Calculated properties

tetragonal PdBi2, r2SCAN-optimized geometry by r2SCAN + Boltzmann transport with a constant mean free path (remark: this method missed its lab check; without dispersion, so weakly bound layers or chains may lie too far apart; the lattice has imaginary phonons at 295 K in one or more functionals) => ordinary weak-field Hall coefficient at 295 K (negative if electron-like) (field along a) -2.23 ×10⁻¹⁰ m³/C, ordinary weak-field Hall coefficient at 295 K (negative if electron-like) (field along c) -2.95 ×10⁻¹⁰ m³/C, ordinary weak-field Hall coefficient at 295 K (negative if electron-like) (averaged over directions) -2.47 ×10⁻¹⁰ m³/C
Li2MgTl (Fm-3m), r2SCAN-optimized geometry by r2SCAN + Boltzmann transport with a constant relaxation time (remark: this method missed its lab check on Hall coefficients for a constant mean free path) => ordinary weak-field Hall coefficient at 295 K (negative if electron-like) 0.775 ×10⁻¹⁰ m³/C
YNi4Si (Cmmm), r2SCAN-optimized geometry with lattice parameters c < a < b by r2SCAN + Boltzmann transport with a constant mean free path (remark: this method missed its lab check; the bands' parts of the mean Hall coefficient nearly cancel, so unequal scattering could change even its sign) => ordinary weak-field Hall coefficient at 295 K (negative if electron-like) (field along a) 0.722 ×10⁻¹⁰ m³/C, ordinary weak-field Hall coefficient at 295 K (negative if electron-like) (field along b) 0.363 ×10⁻¹⁰ m³/C, ordinary weak-field Hall coefficient at 295 K (negative if electron-like) (field along c) -0.410 ×10⁻¹⁰ m³/C, ordinary weak-field Hall coefficient at 295 K (negative if electron-like) (averaged over directions) 0.225 ×10⁻¹⁰ m³/C
Ni2ZrSn (Fm-3m), r2SCAN structure by r2SCAN + Boltzmann transport with a constant relaxation time (remark: this method missed its lab check on Hall coefficients for a constant mean free path) => ordinary weak-field Hall coefficient at 295 K (negative if electron-like) 1.83 ×10⁻¹⁰ m³/C
LiPtIn2 (Fm-3m) by RPBE + Boltzmann transport with electron-phonon scattering (remark: the same calculation in r2SCAN missed its lab check on Hall coefficients for a constant mean free path) => ordinary weak-field Hall coefficient at 295 K (negative if electron-like) 2.01 ×10⁻¹⁰ m³/C, phonon-limited Hall mobility at 295 K 21 cm²/(V s)
Li2RhAl (F-43m), r2SCAN-optimized geometry by PBEsol + Boltzmann transport with a constant relaxation time (remark: the same calculation in r2SCAN missed its lab check on Hall coefficients for a constant mean free path; the mean Hall coefficient's sign depends on the scattering that is assumed) => ordinary weak-field Hall coefficient at 295 K (negative if electron-like) 0.129 ×10⁻¹⁰ m³/C
elemental gallium-I, DFT-r2SCAN optimised structure, a_0 < c_0 < b_0 by LAK + Boltzmann transport with a constant relaxation time (remark: the same calculation in r2SCAN missed its lab check on Hall coefficients for a constant mean free path; a component's sign depends on the scattering that is assumed; so anisotropic that a polycrystal's value can lie far from the mean) => ordinary weak-field Hall coefficient at 295 K (negative if electron-like) (field along a) -5.77 ×10⁻¹⁰ m³/C, ordinary weak-field Hall coefficient at 295 K (negative if electron-like) (field along b) -0.669 ×10⁻¹⁰ m³/C, ordinary weak-field Hall coefficient at 295 K (negative if electron-like) (field along c) -9.32 ×10⁻¹⁰ m³/C, ordinary weak-field Hall coefficient at 295 K (negative if electron-like) (averaged over directions) -5.25 ×10⁻¹⁰ m³/C
AgAuTe4 (P2/c), relaxed using the r2SCAN functional, b the shortest axis and c the longest by PBEsol + Boltzmann transport with a constant relaxation time (remark: the same calculation in r2SCAN missed its lab check on Hall coefficients for a constant mean free path; without dispersion, so weakly bound layers or chains may lie too far apart; its Fermi surface is small, so slight doping could change this greatly; it has a gap, or nearly one, in some functional, so may be no metal; so anisotropic that a polycrystal's value can lie far from the mean) => ordinary weak-field Hall coefficient at 295 K (negative if electron-like) (averaged over directions) -8.02 ×10⁻¹⁰ m³/C